{"formula": "monoclinic Ge2ZnO3", "sg": "P21/m", "xc": "r2SCAN+rVV10", "mean distance between the germanium site and the 4 closest atoms [Å]": 2.061}